Calculated properties

α-cristobalite SiO2(101) with 4.9 single silanols per nm², band of the bend of CH bonded to two C and Ru (mixed with the C-C stretch of CH bonded to two C and Ru; the 3rd highest in wavenumber of 5 such; 2 modes per cell) at the reacting site after the step O-H* + RuCp2 → O-Ru(C5H5)* + CpH, 1.6 nm² cell / DFT-PBEsol (remark: not checked against measurements; the product may have lower forms) / IR intensity per cell from the dynamic dipole normal to the surface 2.7 km/mol